| compound | functional | calculated minimum direct energy gap [eV] |
|---|---|---|
| thortveitite-type cadmium pyroarsenate | HSE06@PBE | 3.877 |